[PBEsol on HSE06 geometries] C in Fd-3m, Ni on C's site, charge +1, spin 1/2, about C2v symmetry, nucleus: C with 3 C at 1.47 to 1.52 Å and 1 Ni at 1.75 Å, 1.75 Å from the atom with the most spin, mean of 2 alike: isotropic ¹³C hyperfine coupling constant = 21.5 MHz, ¹³C anisotropic hyperfine parameter b (A∥ = a + 2b) = 24.8 MHz, local spin population from Voronoi analysis = 0.194 electrons
[r2SCAN+rVV10 on rescaled rev-vdW-DF2 geometries] atomic Cl on the Si/Ti-terminated Ti5Si3(0001) surface, 2.1 Cl atoms/nm², most stable site (remark: the same calculation in rev-vdW-DF2 missed its lab check on pure metals; the slab may have a lower magnetic state): Cl adsorption energy, reference gaseous HCl minus one-half H2, negative = exothermic = -2.93 eV
[r2SCAN on r2SCAN+rVV10 geometries] clean CoSi2(111) surface with Si–Co–Si trilayer termination, C atom (bonded to O and Co, and to Co of the surface) of intact adsorbed Co2(CO)8, adsorbed at a surface density of 0.91 × 10¹⁴ per cm² (remark: at best metastable, as a reacted form is lower): ground-state Bader charge of C = 0.31 e, final-state partial charge on C from Bader analysis, including the charge of the core hole = -0.36 e, Bader electrons gained by the adsorbate upon core-hole creation (overestimates the charge transfer) = 1.11
[rev-vdW-DF2//r2SCAN+rVV10] O adsorbed on clean InP(110), coverage 16.3 nm⁻², reaction 1/2 O2(g) → O(surface), surface area of 1.47 nm² per cell (remark: r2SCAN+rVV10 missed its lab check on metals; a rebuilt layer, which a real surface needn't reach): mean energy of reaction for building up this coverage from zero = -2.93 eV, mean energy change of the reaction on going from 12.2 nm⁻² to this coverage = -2.80 eV
[r2SCAN] InAs in F-43m, in compression along [100], other stresses relaxed: elastic strain energy per atom under a compressive strain of 0.8% = 0.3 meV atom⁻¹, elastic strain energy per atom under a compressive strain of 2% = 1.7 meV atom⁻¹, elastic strain energy per atom under a compressive strain of 4% = 6.9 meV atom⁻¹, elastic strain energy per atom under a compressive strain of 6% = 15.1 meV atom⁻¹, elastic strain energy per atom under a compressive strain of 8% = 26.2 meV atom⁻¹, elastic strain energy per atom under a compressive strain of 10% = 39.7 meV atom⁻¹
[harmonic transition-state theory on r2SCAN+rVV10//rev-vdW-DF2] decomposition of surface-bound CH2CHCH to surface-bound CH2CCH and hydrogen adatom on Rh(100) (remark: the same calculation in rev-vdW-DF2 missed its lab check on barriers): log10 kf(200 °C) in s⁻¹ = 11.3, log10 kf(300 °C) in s⁻¹ = 11.6, log10 kf(400 °C) in s⁻¹ = 11.8, log10 kb (s⁻¹ per site, unit coverages) at 300 °C = 7.2
[LDA] a bilayer of H-MoSTe (Te-Mo-S from the bottom) on H-MoSTe (S-Mo-Te from the bottom) in AbA CbC stacking, sites lettered from the bottom, anions in capitals (remark: not checked against measurements): energy measured from that of the AbA BaB registry = 64.72 meV per unit cell, d_int (distance between the layers' facing atomic planes) = 3.809 Å, interlayer shear frequency ωS in the rigid-layer model = 2.9 cm⁻¹, rigid-layer LBM frequency = 22.8 cm⁻¹
[rev-vdW-DF2 on r2SCAN+rVV10 geometries] organosilicate glass (SiCOH) with one methyl group to three Si (modelled as Si30C10O55H30), reaction Si-O + HBr → Si-Br + H-O of one molecule with one Si-O bond, lowest found in a search over such bonds (remark: the same calculation in r2SCAN+rVV10 missed its lab check on reaction energies; the glass is a bond-switching model): net reaction energy E_rxn (reference: molecule in vacuum and empty glass matrix, negative values favorable) = -0.31 eV